{"formula": "SiC", "sg": "P3m1", "xc": "r2SCAN", "Si c-axis RMS displacement at 298 K [Å]": 0.049, "Si RMS displacement ⊥ c at 298 K [Å]": 0.049, "C c-axis RMS displacement at 298 K [Å]": 0.054, "C RMS displacement ⊥ c at 298 K [Å]": 0.054}
{"formula": "Ca5In2Sb6", "sg": "Pbam", "xc": "r²SCAN+rVV10", "rms vibrational amplitude of Sb in the a direction at 298 K [Å]": 0.109, "rms vibrational amplitude of Sb in the b direction at 298 K [Å]": 0.108, "Sb c-axis RMS displacement at 298 K [Å]": 0.109}
{"formula": "Bi2NiO6", "sg": "Pnnm", "xc": "r²SCAN+U", "rms vibrational amplitude of Bi in the a direction at 298 K [Å]": 0.069, "rms vibrational amplitude of Bi in the b direction at 298 K [Å]": 0.057, "Bi c-axis RMS displacement at 298 K [Å]": 0.063, "rms vibrational amplitude of Ni in the a direction at 298 K [Å]": 0.084, "rms vibrational amplitude of Ni in the b direction at 298 K [Å]": 0.058, "Ni c-axis RMS displacement at 298 K [Å]": 0.069}
{"formula": "InGeF7", "sg": "P2_1", "xc": "r2SCAN", "rms vibrational amplitude of In in the a direction at 298 K [Å]": 0.083, "rms vibrational amplitude of In in the b direction at 298 K [Å]": 0.068, "In c-axis RMS displacement at 298 K [Å]": 0.084, "rms vibrational amplitude of Ge in the a direction at 298 K [Å]": 0.074, "rms vibrational amplitude of Ge in the b direction at 298 K [Å]": 0.069, "Ge c-axis RMS displacement at 298 K [Å]": 0.073}
{"formula": "Na2TiCl4", "sg": "Pbam", "xc": "r²SCAN+U", "rms vibrational amplitude of Cl in the a direction at 298 K [Å]": 0.129, "rms vibrational amplitude of Cl in the b direction at 298 K [Å]": 0.138, "Cl c-axis RMS displacement at 298 K [Å]": 0.128}
{"formula": "HfTiO4", "sg": "P1", "xc": "r2SCAN", "rms vibrational amplitude of O in the a direction at 298 K [Å]": 0.078, "rms vibrational amplitude of O in the b direction at 298 K [Å]": 0.077, "O c-axis RMS displacement at 298 K [Å]": 0.075}
{"formula": "K4IrO4", "sg": "C2/m", "xc": "r2SCAN", "rms vibrational amplitude of O in the a direction at 298 K [Å]": 0.163, "rms vibrational amplitude of O in the b direction at 298 K [Å]": 0.101, "O c-axis RMS displacement at 298 K [Å]": 0.146}
{"formula": "ZnCrTiS4", "sg": "Imma", "xc": "r2SCAN", "rms vibrational amplitude of Zn in the a direction at 298 K [Å]": 0.097, "rms vibrational amplitude of Zn in the b direction at 298 K [Å]": 0.093, "Zn c-axis RMS displacement at 298 K [Å]": 0.096, "rms vibrational amplitude of Cr in the a direction at 298 K [Å]": 0.082, "rms vibrational amplitude of Cr in the b direction at 298 K [Å]": 0.078, "Cr c-axis RMS displacement at 298 K [Å]": 0.084}
{"formula": "α-LiAlO2", "sg": "R-3m", "xc": "r2SCAN", "Li c-axis RMS displacement at 298 K [Å]": 0.095, "Li RMS displacement ⊥ c at 298 K [Å]": 0.110, "Al c-axis RMS displacement at 298 K [Å]": 0.063, "Al RMS displacement ⊥ c at 298 K [Å]": 0.052, "O c-axis RMS displacement at 298 K [Å]": 0.064, "O RMS displacement ⊥ c at 298 K [Å]": 0.059}
{"formula": "CdInSbTe", "sg": "R3m", "xc": "r²SCAN+rVV10", "Te c-axis RMS displacement at 298 K [Å]": 0.125, "Te RMS displacement ⊥ c at 298 K [Å]": 0.134}
{"formula": "Hf2N2S", "sg": "P63/mmc", "xc": "r2SCAN", "Hf c-axis RMS displacement at 298 K [Å]": 0.058, "Hf RMS displacement ⊥ c at 298 K [Å]": 0.055, "N c-axis RMS displacement at 298 K [Å]": 0.065, "N RMS displacement ⊥ c at 298 K [Å]": 0.064, "S c-axis RMS displacement at 298 K [Å]": 0.067, "S RMS displacement ⊥ c at 298 K [Å]": 0.069}
{"formula": "Cr2ReO6", "sg": "P4_2/mnm", "xc": "r²SCAN+U", "Cr c-axis RMS displacement at 298 K [Å]": 0.048, "Cr RMS displacement ⊥ c at 298 K [Å]": 0.053, "Re c-axis RMS displacement at 298 K [Å]": 0.043, "Re RMS displacement ⊥ c at 298 K [Å]": 0.047, "O c-axis RMS displacement at 298 K [Å]": 0.060, "O RMS displacement ⊥ c at 298 K [Å]": 0.068}
{"formula": "uranyl chloride (UO2Cl2)", "sg": "Pnma", "xc": "r2SCAN", "rms vibrational amplitude of U in the a direction at 298 K [Å]": 0.109, "rms vibrational amplitude of U in the b direction at 298 K [Å]": 0.086, "U c-axis RMS displacement at 298 K [Å]": 0.097, "rms vibrational amplitude of O in the a direction at 298 K [Å]": 0.139, "rms vibrational amplitude of O in the b direction at 298 K [Å]": 0.139, "O c-axis RMS displacement at 298 K [Å]": 0.135}
{"formula": "magnesium metaborate (MgB2O4)", "sg": "Pbcn", "xc": "r2SCAN", "rms vibrational amplitude of O in the a direction at 298 K [Å]": 0.092, "rms vibrational amplitude of O in the b direction at 298 K [Å]": 0.086, "O c-axis RMS displacement at 298 K [Å]": 0.114}
{"formula": "La2WN4", "sg": "Fddd", "xc": "r2SCAN", "rms vibrational amplitude of N in the a direction at 298 K [Å]": 0.097, "rms vibrational amplitude of N in the b direction at 298 K [Å]": 0.098, "N c-axis RMS displacement at 298 K [Å]": 0.093}
{"formula": "La3Ru", "sg": "Pnma", "xc": "r2SCAN", "rms vibrational amplitude of La in the a direction at 298 K [Å]": 0.129, "rms vibrational amplitude of La in the b direction at 298 K [Å]": 0.130, "La c-axis RMS displacement at 298 K [Å]": 0.133, "rms vibrational amplitude of Ru in the a direction at 298 K [Å]": 0.126, "rms vibrational amplitude of Ru in the b direction at 298 K [Å]": 0.167, "Ru c-axis RMS displacement at 298 K [Å]": 0.169}